DFT results

With HSE06, we obtain for Sr$_2$Ca (space group I4/mmm) a computed band gap of 0.00 eV.
Calculations on Li$_2$MgGeS$_2$Se$_2$ (space group C2) with LDA yield a computed band gap of 2.08 eV.
Calculations on NiAl4 (space group R-3m) with r2SCAN-L yield a computed band gap of 0.00 eV.
Calculations on GdYO$_2$F$_2$ (space group C2/m) with r2SCANh (remark: doubtful: the step to a band edge, which was taken from another method's bands, may not hold here) yield a computed band gap of 6.19 eV.